First-principles data

Q: What does ωB97M-V//r2SCAN+rVV10 with a CCSD(T) cluster correction give for the etch step (*O)2Si(OH)2 + HF(g) + NH3(g) → (*O)SiF(OH)2 + *OH + NH3(g) (HF breaking the Si-O back bond, with NH3 as the proton's relay) on OH-covered SiO₂ (0001) surface (α-quartz model) with 9.7 silanediol-type hydroxyls per nm², counted as OH (1.44 nm² cell) (remark: r2SCAN+rVV10 missed its lab check on barriers; a better way to the gas may need less; a lower path may exist)?
A: The effective activation energy E_a,eff (largest uphill climb from any state to a later one, desorption included) is 1.54 eV.

Q: What does rev-vdW-DF2//r2SCAN+rVV10 give for the etch step *RhBr + *Br → RhBr2(g) (the Rh is an adatom, and takes Br from the terrace) on Rh(111) with 4.0 Br per nm² on its terrace (0.99 nm² cell) (remark: not checked against measurements; a higher saddle may lie on the way; another form of the site takes a further ligand with no barrier; its electronic state is in doubt; r2SCAN+rVV10's magnetism here may be an artefact; the open-shell product is less sure)?
A: The effective activation energy E_a,eff (largest uphill climb from any state to a later one, desorption included) is 4.44 eV.

Q: What does r2SCAN+rVV10 on rescaled rev-vdW-DF2 geometries give for inward diffusion of N at the stepped Mo(321) surface (1.8 N atoms/nm², from its most stable site up to 2.15 Å deep to that 2.15 to 4.3 Å deep)?
A: The energy barrier for the entire pathway, neglecting zero-point vibrational energy is 1.40 eV.

Task: estimate the HSE06-D3(BJ)//r2SCAN+rVV10 result for the etch step (*Si)SiH2(OH) + H(g) → *Si• + SiH3(OH)(g) (H• breaking the last Si-Si back bond) on slab of Si(111) whose top-layer atoms are each capped with one H (1.15 nm² cell) (remark: this method missed its lab check on barriers; a state may be no true minimum; no saddle was found; semilocal DFT tends to lower or remove radicals' barriers).
Answer: largest forward energy span between any two states of the reaction profile, including desorption 0.32 eV

Q: What does rev-vdW-DF2//r2SCAN+rVV10 give for the etch step *RuOCl + *Cl → RuOCl2(g) (the Ru is an adatom, and takes Cl from the terrace) on (0001) surface of ruthenium carrying 6.0 Cl per nm² on the terrace (1.01 nm² cell) (remark: not checked against measurements; a higher saddle may lie on the way; its electronic state is in doubt; the open-shell product is less sure; the saddle may be that of another motion)?
A: The effective activation energy E_a,eff (largest uphill climb from any state to a later one, desorption included) is 4.02 eV.